First-principles data

formula  case  method  remark  ¹⁷O C_Q [MHz]
amorphous In-Ga oxide (In:Ga = 2:1)  O atom (bonded to 3 In and 1 Ga; 2.44 Å from the defect) at an O vacancy holding two H (charge 0; as two H on metals; the missing O was bonded to 1 In and 2 Ga; nearest metals Ga at 2.0 Å, Ga at 2.1 Å, In at 2.4 Å, In at 2.9 Å and Ga at 3.6 Å)  HSE06 on r2SCAN geometries  such values missed their lab check; a learned potential made the glass; the sign means little, as η is near 1  3.55